Simulation summary

Crystal & System & Method & Remark & Surface stress along the cell's 7.16 Å edge (positive if tensile) [N/m] & Surface stress perpendicular to the cell's 7.16 Å edge (positive if tensile) [N/m] & Magnitude of the shear surface stress along the cell's 7.16 Å edge [N/m] \\
\hline
substrate-free Hf0.5Zr0.5O2 film 5 cation layers thick, cut parallel to the (101) plane of the tetragonal P42/nmc crystal & indexed on a 3.6 × 3.6 × 5.2 Å cell, Hf and Zr in alternate planes, with 1 × (O replaced by 2 F) on each face per 45 Å² cell & r2SCAN+rVV10 & not checked against measurements & 2.41 & 3.77 & 0.74 \\
3-cation-layer free-standing (111) slab of cubic P-43m HfO2 & bare, held to its symmetry & r2SCAN+rVV10 & not checked against measurements; keeps its phase only while its symmetry is held & 6.04 & 6.03 & 0.01 \\